DFT results

## Se<sub>2</sub>Ta<sub>2</sub>Te in Pm
optB88-vdW results
remark: doubtful: it includes the strain energy of another functional's geometry
mixing enthalpy with respect to P21/m Ta<sub>2</sub>Se<sub>3</sub> and P21/m Ta<sub>2</sub>Te<sub>3</sub>: 12.06 meV/atom